| Compound | Symmetry | Case | Method | Remark | Result |
|---|---|---|---|---|---|
| orthorhombic antipolar ZrO2 (space group No. 61, Pbca) containing barium on 6.25% and tungsten on 6.25% of its cation sites | - | stress-free, one quasi-random Zr28Ba2W2O64 cell | r2SCAN+rVV10 | not checked against measurements | shortest edge of the pseudocubic cell 5.086 Å; middle edge of the pseudocubic cell 5.131 Å; longest edge of the pseudocubic cell 5.280 Å |
| Mg-doped Σ27(115)[1-10] STGB in fcc Cu | - | substituting for Cu 2.0 Å from the boundary plane, one solute atom per 1.00 nm² | r2SCAN | this method missed its lab check | segregation energy from a substitutional site in bulk Cu (negative if bound) -0.13 eV |
| otherwise hydrogen-terminated Si(110) surface | - | band of the symmetric Ge-H stretch of GeH3 bonded to Si (mixed with the symmetric Ge-H stretch of GeH3 bonded to Ge; one mode per cell) at the reacting site after the step Ge2H6(g) → GeH3* + GeH3* (at two bonded surface atoms (bare Si and bare Ge)), 1.3 nm² cell | rev-vdW-DF2 | the product may have lower forms | mean length of the stretching bonds 1.545 Å |
| Hf adsorbed on free-standing monolayer 1T-HfS2 | - | - | dielectric-dependent range-separated hybrid r2SCAN | such values missed their lab check | transition level above valence band (+2/+1) 1.52 eV; transition level below conduction band (+2/+1) 1.54 eV; transition level relative to the vacuum level (+2/+1) -5.98 eV; transition level above valence band (+1/0) 1.89 eV; transition level below conduction band (+1/0) 1.16 eV; transition level relative to the vacuum level (+1/0) -5.60 eV |
| Hf0.5Zr0.5O2 + 6.25 at.% Ho (cation basis), orthorhombic Pbca, antipolar, with 1.56% of O sites empty to balance the dopant charge | - | stress-free, one quasi-random Hf15Zr15Ho2O63 cell | r2SCAN+rVV10 | not checked against measurements | shortest edge of the pseudocubic cell 5.028 Å; middle edge of the pseudocubic cell 5.093 Å; longest edge of the pseudocubic cell 5.253 Å |
| elementary step Ni(CH2CHCH2)2* ⟶ Ni(CH2CHCH2)* + CH2CHCH2* on NiSi2(111) (Si termination) precovered with 2.6 N(CH3)2/nm² | - | 1.15 nm² cell | rev-vdW-DF2 | this method missed its lab check on clean surfaces' barriers | activation barrier from the adsorbed reactant 0.31 eV; energy of the transition state relative to the gas-phase reactant -1.82 eV; energy of the transition state less that on the clean surface, both relative to the gas 0.91 eV |
| zincblende Ge0.5Si0.5 | F-43m | Pt_Ge, ordered model, neutral | r2SCAN + T-matrix | not checked against measurements; rough, as its electronic state depends on the k-points; the real, disordered material conducts heat much less well; rough, as an atom is too loosely held to be harmonic | lowest resonant phonon-scattering frequency (sharp or broad, from the scattering phase shifts) 0.66 THz |
| amorphous indium-gallium oxide (1:5 In:Ga) | - | Ga atom (bonded to 4 O; 3.94 Å from the defect) at an O vacancy holding two H (charge +2; as one H on metal and a hydroxyl; the missing O was bonded to 3 Ga; nearest metals Ga at 1.9 Å, Ga at 1.9 Å, Ga at 3.1 Å, Ga at 3.8 Å and Ga at 3.9 Å) | HSE06 on r2SCAN geometries | such values missed their lab check; a learned potential made the glass | quadrupole coupling C_Q of ⁷¹Ga -15.7 MHz |
| substitution of Si by Al at the coherent interface formed by C54 TiSi2(001) and the O-terminated (0001) surface of α-quartz SiO2 | - | substituting for Si 1.2 Å from the interface plane, towards the SiO2, one solute atom per 0.59 nm², matched at 1:1 surface cells, rotated by 0.1°, SiO2 strained by -2.9% and -3.4%, with a the shortest axis and c the longest | r2SCAN | not checked against measurements; an idealized interface, with no sites tried inside the SiO2; the solute relaxes over 1 Å off that site | segregation energy from a substitutional site in bulk TiSi2 (negative if bound) -1.67 eV |
| hydroxylated hexagonal La2O3(0001), with 10.0 OH per nm² | - | Al atom (in AlCl; bonded to Cl, and to 3 O of the surface) of the adsorbed product of the step O-H* + O-AlMeCl* → (O)2AlCl* + CH4 (earlier: AlMe2Cl monomer binds at O-H and loses Me as CH4), coverage 0.83 per nm² | PBEsol ΔSCF on r2SCAN+rVV10 geometries | not checked against measurements; one of several forms of this termination; the surface is metastable, as it has a lower form; the product may have lower forms; a little less sure, as it converged slowly | core-level Al 2p3/2 binding-energy shift (relative to Al bonded to 2 C and Cl in gaseous AlMe2Cl) -3.83 eV |
| H-covered Ge(001)-2×1 | - | reaction SiH3CH3(g) + H* → SiH2CH3* + H2(g) (exchange with a surface group; the two bonds swap partners) at a surface Sn atom next to Ge, 2.56 nm² cell | transition-state theory on r2SCAN+rVV10 | not checked against measurements; a lower path may exist | log10 of the rate of crossing the barrier in s⁻¹ (from the gas at 1 Torr, per free site, 300 °C) -14.0; log10 of the rate of crossing the barrier in s⁻¹ (from the gas at 1 Torr, per free site, 400 °C) -11.5; log10 of the rate of crossing the barrier in s⁻¹ (from the gas at 1 Torr, per free site, 500 °C) -9.6; log10 of the rate constant of crossing the barrier in s⁻¹ (from the adsorbed state, 300 °C) -5.7; log10 of the rate constant of crossing the barrier in s⁻¹ (from the adsorbed state, 400 °C) -3.0; log10 of the rate constant of crossing the barrier in s⁻¹ (from the adsorbed state, 500 °C) -1.0 |
| α-alumina | R-3c | O_i–Ge_Al complex, charge 0, spin 1/2, about C1 symmetry, nucleus: O with 1 O at 1.85 Å and 3 Al at 1.85 to 2.01 Å, part of the defect and with the most spin | HSE06 | this charge is never the stable one | isotropic ¹⁷O hyperfine coupling a -58.6 MHz; axial ¹⁷O hyperfine coupling b (A∥ = a + 2b) -91.5 MHz; quadrupole coupling eQVzz/h of ¹⁷O -6.63 MHz; field-gradient asymmetry η 0.50; net spin on the atom (in its Voronoi cell) 0.514 electrons; net s spin on the atom (in its PAW sphere) 0.011 electrons |